First-principles data

According to HSE06 hybrid DFT, the neutral Ba self-interstitial in BaAu3Si (#107) (25-atom supercell, elemental reference states) (remark: doubtful: it includes the strain energy of another functional's geometry) has an E_f of 2.4 eV. According to rev-vdW-DF2, neutral H at an interstitial site in NiAgCu2 (#139) (32-atom supercell, elemental reference states) (remark: doubtful: it includes the strain energy of another functional's geometry) has an E_f of 0.3 eV. According to HSE06 hybrid DFT, the neutral N self-interstitial in Ca2VN3 (#36) (36-atom supercell, elemental reference states) has an E_f of 1.9 eV. According to WC, a neutral In vacancy defect (site 2 of 8) in In8N5P3 (#6) (32-atom supercell, elemental reference states) (remark: doubtful: it includes the strain energy of another functional's geometry) has an E_f of 2.6 eV. At the r2SCAN meta-GGA level, neutral He at an interstitial site in TlSe-type In0.5Ga0.5Se (32-atom supercell, elemental reference states) shows an E_f of 0.9 eV. According to r2SCAN+D3(BJ)-ATM, a neutral Sc vacancy defect (10-fold site) in Sc2BiO (#129) (32-atom supercell, elemental reference states) has an E_f of 1.3 eV. At the DFT-LDA level, a neutral Mg vacancy defect (12-fold site) in Mg6CuGa2 (#189) (27-atom supercell, elemental reference states) shows an E_f of 1.1 eV. According to MACE-MPA-0 (machine-learned potential), a neutral Cl vacancy in Cs2LuAgCl6 (Fm-3m) (40-atom cell, from the pure elements) has an E_f of 3.3 eV. At the N12 level, a neutral Cd vacancy (next to 4 Te) in Cd3Hg3S2Te4 (Pm) (24-atom cell, from the pure elements) (remark: doubtful: it includes the strain energy of another functional's geometry) shows an E_f of 2.0 eV. At the DFT (PBEsol) level, a neutral Ni-on-Ru antisite in RuCoNiAl (#119) (32-atom supercell, elemental reference states) shows an E_f of -0.6 eV. According to r2SCAN meta-GGA, a neutral O vacancy defect (site 3 of 4) in NaNpCO5 (#31) (32-atom supercell, elemental reference states) (remark: doubtful: it includes the strain energy of another functional's geometry) has an E_f of 5.1 eV. According to r2SCAN+D3(BJ), a neutral Cu interstitial in In2Al5Sb7 (I-4m2) (28-atom cell, from the pure elements) (remark: doubtful: it includes the strain energy of another functional's geometry) has an E_f of 1.6 eV. At the r2SCAN meta-GGA level, a neutral Ag interstitial in Sr2Ag4In3Al (P-4m2) (30-atom cell, from the pure elements) shows an E_f of 1.0 eV. At the AM05 level, a neutral Ge vacancy defect (site 8 of 10) in Ge10SiC (#8) (36-atom supercell, elemental reference states) (remark: doubtful: it includes the strain energy of another functional's geometry) shows an E_f of 1.2 eV. At the PET-OMAD-S (machine-learned potential) level, the neutral Se self-interstitial in ordered Cd0.25Hg0.75Se0.25Te0.75 (#38) (32-atom supercell, elemental reference states) shows an E_f of 0.9 eV. At the r2SCAN meta-GGA level, a neutral Te-on-S antisite (next to 4 Cd) in ordered Cd0.75Zn0.25S0.75Te0.25 (#156) (32-atom supercell, elemental reference states) shows an E_f of 0.8 eV. According to r2SCAN meta-GGA, neutral C at an interstitial site in Ti4SbN2S (#187) (32-atom supercell, elemental reference states) has an E_f of 3.5 eV. According to optPBE-vdW, a neutral C vacancy defect (next to 4 Sn) in Sn2Si2CGe3 (#35) (32-atom supercell, elemental reference states) (remark: doubtful: it includes the strain energy of another functional's geometry) has an E_f of -1.3 eV. According to r2SCAN+SOC, a neutral Ba vacancy defect (next to 3 Ag and 4 Cu) in Ba4Ag3Cu (#25) (32-atom supercell, elemental reference states) (remark: doubtful: it includes the strain energy of another functional's geometry) has an E_f of 1.5 eV. At the r2SCAN+D3(BJ)-ATM level, a neutral F vacancy defect in Li2TiF6 (#162) (27-atom supercell, elemental reference states) shows an E_f of 5.4 eV. At the DFT (PBEsol) level, a neutral Hf vacancy defect in HfNbCSn (#164) (32-atom supercell, elemental reference states) (remark: doubtful) shows an E_f of 4.3 eV. According to r2SCAN meta-GGA, a neutral Au vacancy defect (12-fold site) in Au4Ag3Al (#123) (32-atom supercell, elemental reference states) has an E_f of 0.8 eV. At the r2SCAN+SOC level, a neutral As vacancy defect in a sheet of AsP (32-site supercell, μ_P at the P-rich limit) (remark: doubtful: it includes the strain energy of another functional's geometry) shows an E_f of 3.1 eV. At the r2SCAN meta-GGA level, a neutral S vacancy (site 2 of 3) in a sheet of ZrReS4 (36-atom cell, from the pure elements) shows an E_f of 2.8 eV.